1. ThAg2P2 (space group P-3m1), at a temperature of 600 K: DFT-r2SCAN cubic anharmonic force as a percentage of the harmonic force at classical thermal displacements 28, Γ_4ph as a percentage of Γ_total for heat-carrying phonons 37, percentage of lattice thermal conductivity from wave-like tunnelling 11
2. Ba2InBiO (space group P2_1/m): r2SCAN+rVV10 avg. on-site spring constant k of Ba 68 N/m, avg. on-site spring constant k of In 100 N/m, avg. on-site spring constant k of Bi 67 N/m, avg. on-site spring constant k of O 91 N/m
3. trirutile cobalt antimonate: r2SCAN+U and HSE06 ε_∞ 4.10, ionic contribution to the dielectric constant 6.29, refractive index 2.03, optical anisotropy Δn 0.102, optical reflectivity at photon energies below E_g 0.115, electronic part of the polarisability (α_el) 12.3 Å³ per formula unit
4. In2Se3 (space group P-3m1): r2SCAN+SOC (remark: The undoped crystal's own electrons and holes change the coefficient by 10 μV/K or more up to 10¹⁸ per cm³ at 300 K, up to 10²⁰ at 600 K and up to 10²⁰ at 900 K, and the second set's often at heavier doping and lower temperature too. Those values, of which some even have their sign reversed, hang on the gap, and on giving electrons and holes the same relaxation time. r2SCAN usually makes a gap too narrow. HSE06 gives these bands a gap of 0.60 eV) n_i(300 K) 1.8e+17 per cm³, n_i(600 K) 8.6e+18 per cm³, n_i(900 K) 3.9e+19 per cm³
5. SrLaGa3O7 (space group Cmm2): DFT-r2SCAN RMS atomic displacement (Ga, a axis, 298 K) 0.075 Å, root-mean-square displacement of gallium atoms along b at 298 K 0.076 Å, square root of the c-axis mean-square displacement (MSD) of Ga at 298 K 0.074 Å, RMS atomic displacement (O, a axis, 298 K) 0.107 Å, root-mean-square displacement of oxygen atoms along b at 298 K 0.111 Å, square root of the c-axis mean-square displacement (MSD) of O at 298 K 0.088 Å
6. CaV2O5 (space group Pmmn), V(2p3/2) photoemission peak: r2SCAN+U E_B measured from E_VBM 516.82 eV
7. Ag3Cu3P2S8 (space group P1), electrons: r2SCAN+SOC peak thermoelectric power factor per relaxation time at 300 K 5.1 ×10¹⁰ W/(m K² s), peak thermoelectric power factor per relaxation time at 600 K 13 ×10¹⁰ W/(m K² s), peak thermoelectric power factor per relaxation time at 900 K 19 ×10¹⁰ W/(m K² s)
8. MgCdSn2As4 (space group I-4): DFT-r2SCAN bandgap at T = 300 K calculated with r²SCAN+rVV10 0.43 eV